Simulation summary

MgCoB4 (space group P6/mmm) by r2SCAN meta-GGA → density 4.14 g/cm³, energy relative to competing phases 182 meV atom⁻¹, energy of cohesion 5.26 eV per atom, electronic density of states at the Fermi level N(E_F) 0.32 per eV per atom
Co4 Mn1 Ta1 (space group P3m1) by r2SCAN meta-GGA → density 10.49 g/cm³, energy relative to competing phases 90 meV atom⁻¹, energy of cohesion 5.12 eV per atom, electronic density of states at the Fermi level N(E_F) 0.73 per eV per atom
Be1 Ge1 O3 (space group Aem2) by r2SCAN meta-GGA → density 3.76 g/cm³, energy relative to competing phases 55 meV atom⁻¹, energy of cohesion 5.48 eV per atom
Ga2 Hf9 Mg1 Sb4 (space group I-42m) by r2SCAN+rVV10 → density 11.56 g/cm³, energy relative to competing phases 44 meV atom⁻¹, energy of cohesion 5.55 eV per atom, electronic density of states at the Fermi level N(E_F) 0.49 per eV per atom
HfNbBi2 (space group Amm2) by r2SCAN+D4 → density 12.30 g/cm³, energy relative to competing phases 77 meV atom⁻¹, electronic density of states at the Fermi level N(E_F) 0.40 per eV per atom
bismuth vanadium tetraoxide (BiVO4) (space group Cm) by r2SCAN meta-GGA → density 6.06 g/cm³, energy of cohesion 5.11 eV per atom [measured: BiVO4 (pucherite, Pbcn): density = 6.57 g/cm³]
Ag3 F10 N1 O1 (space group P1) by r2SCAN+rVV10 → density 4.52 g/cm³, energy relative to competing phases 21 meV atom⁻¹, energy of cohesion 2.78 eV per atom
tungsten(IV) selenide (WSe2) (space group P6_3mc) by r2SCAN+rVV10 → density 9.14 g/cm³, energy relative to competing phases -613 meV atom⁻¹, energy of cohesion 5.21 eV per atom [measured: WSe2 (P63/mmc): cohesive energy = 5.13 eV per atom (heats of formation); WSe2 (hexagonal, P63/mmc): density = 9 g/cm³]
Bi2MgSnSeS4 (space group P3m1) by r2SCAN meta-GGA → density 5.63 g/cm³, energy relative to competing phases 66 meV atom⁻¹, energy of cohesion 3.31 eV per atom
Ge1 Ni1 S1 (space group Pmn2_1) by r2SCAN+rVV10 → density 6.03 g/cm³, energy relative to competing phases -72 meV atom⁻¹, energy of cohesion 4.46 eV per atom, electronic density of states at the Fermi level N(E_F) 0.14 per eV per atom
InGeTaO6 (space group P312) by r2SCAN meta-GGA → density 7.54 g/cm³, energy of cohesion 5.76 eV per atom
W15O42(PO4)2 (space group R-3) by r2SCAN meta-GGA → density 5.62 g/cm³, energy relative to competing phases 44 meV atom⁻¹, energy of cohesion 6.27 eV per atom
Hg2 Mg1 (space group I4/mmm) by DFT (PBEsol) → density 11.16 g/cm³, energy relative to competing phases -16 meV atom⁻¹, electronic density of states at the Fermi level N(E_F) 0.25 per eV per atom
B3 N1 Sc3 (space group Cmcm) by DFT (PBEsol) → density 3.86 g/cm³, energy relative to competing phases 51 meV atom⁻¹, electronic density of states at the Fermi level N(E_F) 0.35 per eV per atom
In2 Mg1 P4 Sn1 (space group I-42m) by r2SCAN+rVV10 → density 4.10 g/cm³, energy relative to competing phases 0 meV atom⁻¹, energy of cohesion 3.47 eV per atom
Cr1 Cs3 Fe1 K1 O8 (space group P3m1) by r2SCAN+U → density 3.95 g/cm³, energy relative to competing phases 41 meV atom⁻¹